{"formula": "Co2RhAl3", "sg": "#164", "xc": "SevenNet-0 (machine-learned potential)", "CoAl–RhAl mixing energy (Pm-3m endmembers as reference) [meV per atom]": 20.61}